{"formula": "Li₃InCo₂O₆", "sg": "C2/m, #12", "xc": "DFT-r2SCAN", "energy of mixing from LiCoO2 and LiInO2 in the R-3m structure [meV/atom]": 57.41}